Computed values

Crystal & Space group & System & Functional & a [Å] & Length of lattice vector b [Å] & c [Å] & ρ$_{calc}$ [g/cc] & Mean nearest-neighbour (NN) spacing [Å] & Minimum first-shell distance around Sr [Å] \\
\hline
SrCa$_{3}$Zn$_{2}$N$_{4}$ & Amm2 & +1.5% biaxial strain in the (001) plane & r²SCAN & 5.250 & 5.259 & 12.54 & 3.785 & 2.060 & 2.502 \\